Computed values

[HSE06] Bi2FeAlO6 (space group R3): computed least direct gap = 3.50 eV, computed band gap with spin-orbit coupling = 3.31 eV
[HSE06] Sm3NiAlS7 (space group P6_3) (remark: 4f levels left out): computed least direct gap = 3.01 eV
[r2SCAN+rVV10] Cs2SnPoSe2 (space group C2/m): computed least direct gap = 1.53 eV, computed band gap with spin-orbit coupling = 1.17 eV
[HSE06] Sr2Co(BO3)2 (space group C2/m): computed least direct gap = 4.67 eV